Computed values

thallium iron fluoride (TlFeF3) (Cmmm) by r2SCAN+U → zz component of the Tl electric-field-gradient tensor in its principal axis system -2.37 ×10²¹ V/m², quadrupole asymmetry parameter for thallium 0.01, zz component of the Fe electric-field-gradient tensor in its principal axis system 20.8 ×10²¹ V/m², quadrupole asymmetry parameter for iron 0.06
intermetallic Ba3PdAg2 (Pnma) by DFT-r2SCAN → zz component of the Pd electric-field-gradient tensor in its principal axis system 6.67 ×10²¹ V/m², quadrupole asymmetry parameter for palladium 0.30, magnitude of the Pd quadrupole coupling constant 106 MHz, frequency of the uppermost Pd NQR line 31.4 MHz
lanthanum palladium antimonide (LaPd5Sb2) (Immm) by DFT-r2SCAN → zz component of the La electric-field-gradient tensor in its principal axis system 7.69 ×10²¹ V/m², quadrupole asymmetry parameter for lanthanum 0.72, magnitude of the La quadrupole coupling constant 38.3 MHz, frequency of the uppermost La NQR line 7.75 MHz, zz component of the Sb electric-field-gradient tensor in its principal axis system -12.0 ×10²¹ V/m², quadrupole asymmetry parameter for antimony 0.85
RuO2 (Pa-3) by DFT-r2SCAN → zz component of the Ru electric-field-gradient tensor in its principal axis system -7.86 ×10²¹ V/m², quadrupole asymmetry parameter for ruthenium 0.63, magnitude of the Ru quadrupole coupling constant 87.5 MHz, frequency of the uppermost Ru NQR line 24.6 MHz, zz component of the O electric-field-gradient tensor in its principal axis system -3.82 ×10²¹ V/m², quadrupole asymmetry parameter for oxygen 0.01
ytterbium cobalt germanide (YbCo6Ge6) (P6/mmm) by DFT-r2SCAN → zz component of the Co electric-field-gradient tensor in its principal axis system -4.50 ×10²¹ V/m², quadrupole asymmetry parameter for cobalt 0.65, magnitude of the Co quadrupole coupling constant 45.7 MHz, frequency of the uppermost Co NQR line 9.36 MHz
La3Sb2S (Immm) by r2SCAN+rVV10 → zz component of the Sb electric-field-gradient tensor in its principal axis system -0.77 ×10²¹ V/m², quadrupole asymmetry parameter for antimony 0.88, magnitude of the Sb quadrupole coupling constant 10.1 MHz, frequency of the uppermost Sb NQR line 2.72 MHz, zz component of the S electric-field-gradient tensor in its principal axis system -1.12 ×10²¹ V/m², quadrupole asymmetry parameter for sulfur 0.58
intermetallic Sc7Rh2Bi2 (Imm2) by DFT-r2SCAN → zz component of the Rh electric-field-gradient tensor in its principal axis system 15.0 ×10²¹ V/m², quadrupole asymmetry parameter for rhodium 0.34
Pr3SbO7 (Cmcm) by DFT-r2SCAN → zz component of the Sb electric-field-gradient tensor in its principal axis system 11.9 ×10²¹ V/m², quadrupole asymmetry parameter for antimony 0.09, magnitude of the Sb quadrupole coupling constant 157 MHz, frequency of the uppermost Sb NQR line 47.0 MHz
strontium copper gallium germanide (Sr2Cu4Ga3Ge) (P-4m2) by DFT-r2SCAN → zz component of the Sr electric-field-gradient tensor in its principal axis system -1.08 ×10²¹ V/m², quadrupole asymmetry parameter for strontium 0.80, magnitude of the Sr quadrupole coupling constant 7.98 MHz, frequency of the uppermost Sr NQR line 1.26 MHz, zz component of the Ge electric-field-gradient tensor in its principal axis system -9.08 ×10²¹ V/m², quadrupole asymmetry parameter for germanium 0.00
zinc indium gallium bromide (ZnInGaBr4) (P2_1/m) by r2SCAN+rVV10 → zz component of the Zn electric-field-gradient tensor in its principal axis system -0.59 ×10²¹ V/m², quadrupole asymmetry parameter for zinc 0.77, magnitude of the Zn quadrupole coupling constant 1.74 MHz, frequency of the uppermost Zn NQR line 0.478 MHz, zz component of the In electric-field-gradient tensor in its principal axis system -2.09 ×10²¹ V/m², quadrupole asymmetry parameter for indium 0.03
double perovskite Sr2ScNbO6 (P2_1/c) by DFT-r2SCAN → zz component of the Sr electric-field-gradient tensor in its principal axis system -3.84 ×10²¹ V/m², quadrupole asymmetry parameter for strontium 0.55, magnitude of the Sr quadrupole coupling constant 28.3 MHz, frequency of the uppermost Sr NQR line 4.61 MHz, zz component of the Sc electric-field-gradient tensor in its principal axis system 0.34 ×10²¹ V/m², quadrupole asymmetry parameter for scandium 0.59
BaCu2Zn9 (I41/amd) by DFT-r2SCAN → zz component of the Ba electric-field-gradient tensor in its principal axis system -0.59 ×10²¹ V/m², quadrupole asymmetry parameter for barium 0.00, magnitude of the Ba quadrupole coupling constant 3.34 MHz, frequency of the uppermost Ba NQR line 1.67 MHz, zz component of the Cu electric-field-gradient tensor in its principal axis system 2.39 ×10²¹ V/m², quadrupole asymmetry parameter for copper 0.46